DFT results

[HSE06] CdAu₂Al (Cm, #8) (remark: doubtful: it includes the strain energy of another functional's geometry): formation energy = -0.21 eV per atom
[HSE06] Ti₂ZnSn (I4/mmm, #139): formation energy = -0.33 eV per atom
[MS2] BeCd₃SeTe₃ (Amm2, #38) (remark: doubtful: it includes the strain energy of another functional's geometry): formation energy = -0.43 eV per atom
[SOGGA] HgPbSn₂S₃Se (Pm, #6): formation energy = -0.36 eV per atom
[PBEsol] Co₄AlGa₂Ge (Pmmm, #47): formation energy = -0.36 eV per atom
[r2SCAN] BaSrCd2O2S2 (P3m1): formation energy = -1.91 eV per atom
[optB86b-vdW] CdZn₅S₅Se (P3m1, #156): formation energy = -0.82 eV per atom
[rVV10] Zr₄S₅Se₃ (Pm, #6): formation energy = -1.56 eV per atom